Calculated properties

1. rhombohedral CuSr2O2At (R-3m): r²SCAN cell parameter a 4.128 Å, lattice parameter c 30.06 Å